Calculated properties

| crystal | space group | system | functional | remark | ionization energy [eV] |
|---|---|---|---|---|---|
| In4GaN5 | Imm2 | (100) surface, 5.2 Å film | DFT (LDA) | - | 5.35 |
| 4H-SiC | P63mc | (10-10) surface, 8.0 Å film, hydrogen-capped | DFT-PBEsol | - | 5.01 |
| lithium metaplumbate (Li₂PbO₃) | C2/c | (010) surface, 13.9 Å film | DFT-HSE06 | - | 6.35 |
| NaKPH(112̄0) surface | P3m1 | 12.4 Å film | DFT-HSE06 | - | 3.02 |
| Sn₄MnTe₅(110) surface | I4 | 6.9 Å film | DFT-PBEsol | not the ground state | 4.02 |
| ZnCd₂Se₃(010) surface | Imm2 | 18.9 Å film | DFT (LDA) | - | 5.78 |
| MnCaOS(100) surface | Cmc2₁ | 9.4 Å film | DFT-PBEsol | not the ground state | 3.44 |
| NiBa₂F₆ | - | thin film exposing the (0001) face, about 9 Å thick (on the ordered crystal's own axes), with Pb for the outermost Ba | HISS | - | 8.77 |
| plumboselite (Pb3SeO5) | Cmc21 | sheet, 1 layer | rVV10 | - | 5.55 |
| ThBa₂Li₂S₅(010) surface | C2/m | 8.4 Å film | DFT-r2SCAN | - | 4.84 |
| PdCs₂H₂(001) surface | Pnnm | 13.6 Å film | HISS+SOC | - | 3.36 |
| Cd₂MgSe₃(101̄0) surface | P3̄m1 | 6.8 Å film | DFT-PBEsol | - | 4.67 |
| Co₂TeO₃Cl₂ | P2₁/m | two-dimensional (2D) nanosheet, 1 layer | HISS | - | 8.76 |
| Pb₃SSe₂(112̄0) surface | P3̄m1 | 6.4 Å film | DFT-r2SCAN | - | 4.40 |
| Sn₂TiS₆ | R3̄ | two-dimensional (2D) nanosheet, 1 layer | r²SCAN+D3(BJ) | - | 7.05 |
| anti-B-sesquioxide-type magnesium nitride(100) surface | - | 15.3 Å film | HISS | - | 4.90 |
| lanthanum(III) selenide (La₂Se₃) | P2₁/m | (100) surface, 8.2 Å film | DFT (LDA) | - | 5.45 |
| Ba₂OHI | - | thin film exposing the (100) face, about 12 Å thick (on the ordered crystal's own axes) | WC | - | 4.22 |
| ZnSnCdO₃(010) surface | P2₁/m | 6.6 Å film | r²SCAN+D3(BJ) | - | 4.99 |
| rhombohedral barium bismuthate(112̄0) surface | - | 9.3 Å film | DFT-HSE06 | - | 5.54 |
| SrNa₂O₂(112̄0) surface | P3̄m1 | 11.2 Å film | TM | - | 3.63 |
| Li₂RbF₃(100) surface | I4/mmm | 3.8 Å film | WC | - | 6.78 |
| ordered SnS₁.₅Se₀.₅ | C2/m | two-dimensional (2D) nanosheet, 2 layers | TASK | - | 6.68 |
| TiZr₂S₃Se₃ | Cm | two-dimensional (2D) nanosheet, 1 layer | r²SCAN+D3(BJ) | - | 6.00 |